First-principles data

Q: What does B3LYP-D4/C-PCM give for the second transition state in the aqueous cleavage of the Ge-Ge bond of Ge(GeH3)(OH)2-GeH3 (a cluster model of germanium) by OH⁻ (3 further explicit waters, etchant at 1 mol/L, associative path; at this point: Ge-Ge breaks)?
A: The germanium–germanium separation along the bond to the leaving group is 3.140 Å and the imaginary frequency magnitude is 81 1/cm.

Q: What does B3LYP-D4/C-PCM give for the third transition state in the aqueous cleavage of the Ge-Ge bond of GeH2(OH)-GeH3 (a cluster model of germanium) by HF (3 further explicit waters, etchant at 1 mol/L, associative path; at this point: 2 H transfers)?
A: The germanium–germanium separation along the bond to the leaving group is 5.504 Å and the imaginary frequency magnitude is 479 1/cm.

Q: What does B3LYP-D4/C-PCM give for the first transition state in the aqueous oxidation of the Ge-Ge bond of GeH(OH)2-GeH3 (a cluster model of germanium) by H2O2 (3 further explicit waters, etchant at 1 mol/L, multistep oxidation; at this point: Ge-O forms and 2 H transfers)?
A: The germanium–germanium separation along the bond to the leaving group is 2.433 Å, the imaginary frequency magnitude is 723 1/cm, the forming Ge–O bond distance is 2.187 Å and the entering group–reaction centre–leaving group angle is 92 deg.

Task: estimate the B3LYP-D4/C-PCM result for the first transition state in the aqueous cleavage of the Ge-Ge bond of GeF3-GeH3 (a cluster model of germanium) by HF (3 further explicit waters, etchant at 1 mol/L, associative path; at this point: Ge-F forms and H transfer).
Answer: germanium–germanium separation along the bond to the leaving group 2.449 Å, imaginary frequency magnitude 125 1/cm, forming Ge–F bond distance 2.395 Å and entering group–reaction centre–leaving group angle 80 deg

Task: estimate the B3LYP-D4/C-PCM result for the first transition state in the aqueous oxidation of the Ge-Ge bond of Ge(GeH3)(OH)2-GeH3 (a cluster model of germanium) by peracetic acid (3 further explicit waters, etchant at 1 mol/L, multistep oxidation; at this point: Ge-O forms and 2 H transfers).
Answer: germanium–germanium separation along the bond to the leaving group 2.449 Å, imaginary frequency magnitude 711 1/cm, forming Ge–O bond distance 2.816 Å and entering group–reaction centre–leaving group angle 75 deg

Task: estimate the B3LYP-D4/C-PCM result for the transition state in the aqueous oxidation of the Ge-Ge bond of GeH(GeH3)(SiH3)-GeH3 (a cluster model of SiGe) by HO2⁻ (3 further explicit waters, etchant at 1 mol/L, one-step oxidation; at this point: 2 Ge-O bonds form, Ge-Ge breaks and O-O breaks).
Answer: germanium–germanium separation along the bond to the leaving group 2.596 Å, imaginary frequency magnitude 534 1/cm, forming Ge–O bond distance 2.453 Å and entering group–reaction centre–leaving group angle 48 deg

Task: estimate the B3LYP-D4/C-PCM result for the second transition state in the aqueous cleavage of the Ge-Ge bond of Ge(GeH3)(OH)2-GeH3 (a cluster model of germanium) by water (helped by NH3) (3 further explicit waters, etchant at 1 mol/L, associative path; at this point: Ge-Ge breaks).
Answer: germanium–germanium separation along the bond to the leaving group 3.294 Å and imaginary frequency magnitude 55 1/cm

Task: estimate the B3LYP-D4/C-PCM result for the first intermediate in the aqueous cleavage of the Ge-Ge bond of GeF3-GeH3 (a cluster model of germanium) by water (3 further explicit waters, in pure water, associative path; at this point: adduct).
Answer: germanium–germanium separation along the bond to the leaving group 2.447 Å, length of the new Ge-O bond 2.090 Å and entering group–reaction centre–leaving group bond angle 93 deg

Task: estimate the B3LYP-D4/C-PCM result for the second transition state in the aqueous cleavage of the Ge-Ge bond of Ge(GeH3)3-GeH3 (a cluster model of germanium) by F⁻ (3 further explicit waters, etchant at 1 mol/L, direct path with no adduct; at this point: Ge-O forms and H transfer).
Answer: germanium–germanium separation along the bond to the leaving group 4.289 Å, imaginary frequency magnitude 1419 1/cm, forming Ge–O bond distance 2.172 Å and entering group–reaction centre–leaving group angle 44 deg

Q: What does B3LYP-D4/C-PCM give for the second intermediate in the aqueous cleavage of the Ge-Ge bond of Ge(GeH3)(OH)2-GeH3 (a cluster model of germanium) by water (helped by NH3) (3 further explicit waters, etchant at 1 mol/L, associative path; at this point: with the bond broken and a new group on the center)?
A: The germanium–germanium separation along the bond to the leaving group is 4.246 Å.

Task: estimate the B3LYP-D4/C-PCM result for the third transition state in the aqueous cleavage of the Ge-Ge bond of GeF3-GeH3 (a cluster model of germanium) by water (3 further explicit waters, in pure water, associative path; at this point: Ge-Ge breaks and 2 H transfers).
Answer: germanium–germanium separation along the bond to the leaving group 3.564 Å and imaginary frequency magnitude 122 1/cm

Q: What does B3LYP-D4/C-PCM give for the third transition state in the aqueous cleavage of the Ge-Ge bond of GeH(GeH3)F-GeH3 (a cluster model of germanium) by HF2⁻ (3 further explicit waters, etchant at 1 mol/L, associative path; at this point: 2 H transfers)?
A: The germanium–germanium separation along the bond to the leaving group is 3.922 Å and the imaginary frequency magnitude is 834 1/cm.

Task: estimate the B3LYP-D4/C-PCM result for the first transition state in the aqueous cleavage of the Ge-Ge bond of Ge(GeH3)(SiH3)(OH)-GeH3 (a cluster model of SiGe) by OH⁻ (3 further explicit waters, etchant at 1 mol/L, associative path; at this point: Ge-O forms and H transfer).
Answer: germanium–germanium separation along the bond to the leaving group 2.441 Å, imaginary frequency magnitude 802 1/cm, forming Ge–O bond distance 2.765 Å and entering group–reaction centre–leaving group angle 78 deg

Q: What does B3LYP-D4/C-PCM give for the intermediate in the aqueous cleavage of the Ge-Ge bond of Ge(GeH3)(OH)2-GeH3 (a cluster model of germanium) by NH3 (3 further explicit waters, etchant at 1 mol/L, direct path with no adduct; at this point: with the bond broken and a new group on the center)?
A: The germanium–germanium separation along the bond to the leaving group is 4.373 Å, the length of the new Ge-N bond is 1.976 Å and the entering group–reaction centre–leaving group bond angle is 60 deg.

Task: estimate the ωB97X-D3(BJ) result for gaseous Ge(GeH3)Cl3 (name: trichloro(germyl)germane).
Answer: interatomic distance d(Ge-Ge) 2.399 Å, center-to-ligand Ge-Cl separation 2.135 Å, Cl-Ge-Cl angle (at the central atom) 107 degrees and Cl-Ge-Ge angle (at the central atom) 112 degrees

Q: What does B3LYP-D4/C-PCM give for the transition state in the aqueous oxidation of the Ge-Ge bond of Ge(SiH3)2(OH)-GeH3 (a cluster model of SiGe) by peracetic acid (3 further explicit waters, etchant at 1 mol/L, one-step oxidation; at this point: 3 Ge-O bonds form, Ge-Ge breaks and O-O breaks)?
A: The germanium–germanium separation along the bond to the leaving group is 2.611 Å and the imaginary frequency magnitude is 528 1/cm.